Simulation summary

Formula & Space group & System & Functional & Density of states within about 0.4 eV of the Fermi energy [states/eV per atom] \\
\hline
Ti₃Zn₂N (titanium zinc nitride) & P4₁32 & - & DFT-PBEsol & 0.889 \\
Zr₂Ta₂MoC₅ (zirconium tantalum molybdenum carbide) & Cm & substitutional P on the C site (next to 6 Ta), 1 in 15 & OFR2 & 0.356 \\
Sr-Ca-Zn compound Sr₃Ca₄Zn & P4/mmm & neutral C in an interstitial position, 32-atom cell & r2SCAN+D3(BJ)-ATM & 1.006 \\
Y-Pt compound Y₇Pt₃ & P6₃mc & neutral C in an interstitial position, 40-atom cell & DFT-HSE06 & 1.055 \\